Cu<sub>2</sub>WSe<sub>4</sub> (copper tungsten selenide) (Pma2, #28)
functional: r2SCAN+D4
V/N: 24.3 Å³ per atom

NaAu (sodium auride) (Pm-3m, #221)
functional: r2SCAN, from the optical spectrum
ω<sub>p</sub>,intra: 4.55 eV

KRuAs (P4/nmm)
functional: phonons alone in PBEsol, at 300 K
electron mean free path λ (300 K): 12.1 nm

perovskite strontium cerate
functional: r²SCAN
electronic contribution to the dielectric constant from r2SCAN: 4.76

SnAsBr (P-3m1, #164)
functional: r2SCAN+rVV10
magnetic moment: 0.00 μB per atom

LaTcSi (P4/nmm, #129)
functional: r²SCAN
ΔE<sub>f</sub>: -0.64 eV atom⁻¹

KAu5 (P6/mmm)
functional: r²SCAN
ΔE<sub>f</sub>: -0.25 eV atom⁻¹

InAlS<sub>3</sub> (P6<sub>1</sub>, #169)
functional: r2SCAN+rVV10
pressure derivative of the average refractive index (dn/dP): 24.12 10⁻³ per GPa
maximum stress-optic coefficient: 13.93 per TPa
max. AOFM for longitudinal acoustic waves: 24.72 10⁻¹⁵ s³/kg
largest Brillouin scattering figure of merit n⁷p²/ρv: 868 10⁻⁹ m² s/kg